Calculated properties

According to HSE06, CaHo2S4 (Pnma) (remark: 4f levels left out) has a computed electronic band gap of 2.4 eV.

According to r²SCAN+U+rVV10, triclinic RbCoMnCl6 (P1, triclinic) has a hole mass along an axis tilted 4° from [1−10] of 3.1 m_0.

According to HSE06, tetragonal UBr4F (I4/m, tetragonal) has a computed electronic band gap of 2.7 eV.

According to r²SCAN shifted to the HSE06 gap, trigonal LaYNpO6 (P-31c, trigonal) has a n∞ of 2.00, a high-frequency dielectric constant of 4.00, a refractive index at 589 nm of 2.05, a static electronic birefringence of 0.123, a birefringence at 589 nm of 0.132 and an Abbe number Vd of 30.

According to r²SCAN, Zr6CN5 (C2/m) has an atomic volume of 12 Å³/atom.

According to r²SCAN+U, triclinic MgMn5O9F (P1, triclinic) has a magnetization of 0.63 T.

At the r²SCAN level, tetragonal YPd15Bi4 (P4/mmm, tetragonal) shows an atomic volume of 17 Å³/atom.

At the r²SCAN level, orthorhombic HoRhZn (Pnma, orthorhombic) shows an unscreened plasma frequency of 4.02 eV, a Fermi velocity vF (rms) of 5.02 ×10⁵ m/s, a λ × ρ0 of 16.4 ×10⁻¹⁶ Ω m², a lowest plasma frequency ωp of 3.08 eV, a maximum plasma frequency of 4.63 eV and a ρλ product along the best axis of 11.9 ×10⁻¹⁶ Ω m².